DFT results

Si3Ti2V [Amm2, no. 38], neutral Si antisite on the Ti site (site 1 of 2), cell size N_atoms = 36 by DFT-LDA => DOS near E_F (about ±0.4 eV) 0.655 states/eV per atom